Computed values

With r²SCAN, we obtain for tetragonal MnPdCu$_2$ in P4/mmm an interband ε$_2$ at 3 eV of 12 and an interband ε$_2$ at 5 eV of 5.6. With r²SCAN, we obtain for orthorhombic MgAl in Pmma an interband ε$_2$ at 0.5 eV of 70, an interband ε$_2$ at 0.75 eV of 67, an interband ε$_2$ at 1 eV of 58, an interband ε$_2$ at 1.25 eV of 39, an interband ε$_2$ at 1.5 eV of 54 and an interband ε$_2$ at 2 eV of 23. Calculations on monoclinic Cu$_2$AgAu$_2$Ga$_2$ in C2/m with r²SCAN yield an interband ε$_2$ at 3 eV of 9.7 and an interband ε$_2$ at 5 eV of 5.5. With r²SCAN, we obtain for trigonal Zr$_2$PdAl$_6$ in P$\bar{3}$m1 an interband ε$_2$ at 0.5 eV of 65, an interband ε$_2$ at 0.75 eV of 50, an interband ε$_2$ at 1 eV of 43, an interband ε$_2$ at 1.25 eV of 35, an interband ε$_2$ at 1.5 eV of 31 and an interband ε$_2$ at 2 eV of 24. With r²SCAN, we obtain for orthorhombic Sc$_2$Zn in Pnma an interband ε$_2$ at 0.5 eV of 46, an interband ε$_2$ at 0.75 eV of 46, an interband ε$_2$ at 1 eV of 43, an interband ε$_2$ at 1.25 eV of 34, an interband ε$_2$ at 1.5 eV of 27 and an interband ε$_2$ at 2 eV of 15. Calculations on tetragonal Ag$_{15}$AuIn$_4$ in P4/mmm with r²SCAN yield an interband ε$_2$ at 0.5 eV of 64, an interband ε$_2$ at 0.75 eV of 60, an interband ε$_2$ at 1 eV of 32, an interband ε$_2$ at 1.25 eV of 15, an interband ε$_2$ at 1.5 eV of 11 and an interband ε$_2$ at 2 eV of 5.8. With r²SCAN, we obtain for Ca2Ga3Al in Cm an interband ε$_2$ at 0.5 eV of 26, an interband ε$_2$ at 0.75 eV of 28, an interband ε$_2$ at 1 eV of 28, an interband ε$_2$ at 1.25 eV of 26, an interband ε$_2$ at 1.5 eV of 27 and an interband ε$_2$ at 2 eV of 29. With r²SCAN, we obtain for hexagonal Sc$_5$Ge$_3$ in P6$_3$/mcm an interband ε$_2$ at 0.5 eV of 23, an interband ε$_2$ at 0.75 eV of 20, an interband ε$_2$ at 1 eV of 19, an interband ε$_2$ at 1.25 eV of 18, an interband ε$_2$ at 1.5 eV of 22 and an interband ε$_2$ at 2 eV of 20. Calculations on rhombohedral Ag$_4$Bi$_3$InS$_8$ in R$\bar{3}$m with r²SCAN yield an interband ε$_2$ at 3 eV of 27 and an interband ε$_2$ at 5 eV of 6.2. With r²SCAN, we obtain for rock-salt ytterbium(II) oxide an interband ε$_2$ at 3 eV of 3.5 and an interband ε$_2$ at 5 eV of 0.80. Calculations on CeAg3Br2Cl6 in C2/m with r²SCAN+rVV10 yield an interband ε$_2$ at 3 eV of 1.2 and an interband ε$_2$ at 5 eV of 1.6. Calculations on tetragonal VRuRh$_2$ in P4/mmm with r²SCAN yield an interband ε$_2$ at 3 eV of 24 and an interband ε$_2$ at 5 eV of 6.6.